Simulation summary

With PBEsol, we obtain for trigonal CSi3 (P3m1, No. 156) (at 1.5 GPa) a DOS within ~0.4 eV of E_F of 0.217 states/eV per atom.
With r²SCAN, we obtain for tetragonal Mo5Al3 (I4/mcm, No. 140) a DOS within ~0.4 eV of E_F of 0.557 states/eV per atom.
With PBE, we obtain for tetragonal CaMnSO2 (P4/mmm, No. 123) a DOS within ~0.4 eV of E_F of 0.280 states/eV per atom and a maximum local spin moment of 2.465 μ_B.
Calculations on Nb3TiO8 (C2/m) (-4.5% biaxial strain in the (001) plane, other dimensions held) with PBE yield a DOS within ~0.4 eV of E_F of 0.439 states/eV per atom, an energy relative to the unstrained structure of 71.22 meV per atom and an average of the two in-plane principal stresses (tension taken as positive) of -20.72 GPa.
Calculations on trigonal Ga3Al3N4Sb2 (P3m1, No. 156) (on the lattice of In3Al3N4Sb2) with rev-vdW-DF2 yield a DOS within ~0.4 eV of E_F of 0.195 states/eV per atom.
Calculations on tetragonal Fe3SSe2 (P4/nmm, No. 129) with LDA yield a DOS within ~0.4 eV of E_F of 0.719 states/eV per atom.
With PBE+D3(BJ), we obtain for rhombohedral Sb (R-3m) (remark: doubtful: the k-mesh, or the interpolation on it, may be too coarse) a DOS within ~0.4 eV of E_F of 0.197 states/eV per atom.
With PBE+D3(BJ), we obtain for monoclinic Fe2Ta4S5Se5 (Cm, No. 8) (no spin) a DOS within ~0.4 eV of E_F of 0.415 states/eV per atom and a total energy with respect to the ferromagnetically initialised solution of 24.38 meV per Fe atom.